## V7Ru (I4/mmm), -4.5% uniaxial strain along [001]
PBEsol results
N(E) within ~0.2 eV of E$_{F}$: 0.954 states/eV per atom
strain-induced change in total energy: 20.65 meV per atom
uniaxial stress σ (positive in tension): -12.33 GPa

## FrAg$_{2}$CuSe$_{2}$ (C2/m, No. 12)
HSE06+BSE results
E$_{b}$^exc of the direct-exciton ground state: 0.513 eV
first bright exciton energy E$_{X}$: 2.486 eV

## TaNb$_{3}$P$_{8}$ (P1, No. 1), +3.6% biaxial strain in the (001) plane
r²SCAN results
cell length a: 4.896 Å
unit-cell parameter b: 6.822 Å
c: 6.691 Å
D$_{calc}$: 5.842 g/cm3
mean nearest-neighbor separation: 2.483 Å
minimum distance from Nb to its nearest neighbors: 2.587 Å

## SnRhF$_{6}$ (R$\bar{3}$, No. 148)
r²SCAN results
cell length a: 5.246 Å
c: 14.40 Å
D$_{calc}$: 4.872 g/cm3
mean nearest-neighbor separation: 2.024 Å

## In$_{3}$GaAl$_{3}$P$_{7}$ (R3m, No. 160)
HSE06 results
calculated bandgap: 2.0 eV

## C$_{14}$H$_{8}$Se$_{2}$ (P2$_{1}$/c, No. 14)
evGW0@r²SCAN results
calculated bandgap: 4.3 eV

## Cu2Te (C2/m)
rVV10 results
calculated bandgap: 0.0 eV
experiment: Cu2Te (phase not stated): optical gap 1.04 eV (approximate value, optical)

## Sr$_{2}$Ni$_{2}$GeSi (P4mm, No. 99)
PBEsol results
reflectance at 589 nm: 51.17 %
n(589 nm): 1.612
optical extinction coefficient at a wavelength of 589 nm: 2.526
n(193 nm): 1.467
optical extinction coefficient at a wavelength of 193 nm: 1.384

## In$_{3}$GaP$_{2}$As$_{2}$ (Amm2, No. 38)
HSE06 results
calculated bandgap: 0.8 eV

## Rh$_{2}$Au$_{4}$In$_{7}$Sn (Pm, No. 6)
LDA results
remark: doubtful: it includes the strain energy of another functional's geometry
formation enthalpy: -0.2 eV/atom

## Hg$_{2}$Zn$_{5}$S$_{4}$Se$_{3}$ (R3m, No. 160)
HSE06 results
cell length a: 3.999 Å
c: 69.60 Å
D$_{calc}$: 5.649 g/cm3
mean nearest-neighbor separation: 2.430 Å

## VWIn (P3m1, No. 156), on the lattice of VWAl
r²SCAN results
mean nearest-neighbor separation: 2.626 Å
mean bond length between the In site and its 14 nearest neighbours: 2.839 Å

## CdPb3SSe3 (Amm2), Pm order
PBEsol results
V/N: 26 Å³ per atom

## C$_{28}$H$_{26}$Si$_{2}$ (P$\bar{1}$, No. 2)
M08-SO results
calculated bandgap: 3.8 eV

## LaCuSbS (R$\bar{3}$m, No. 166)
PBEsol results
V/N: 24 Å³ per atom

## LiIn2AsS2 (I-4m2)
PBEsol results
bulk modulus B$_{0}$: 43 GPa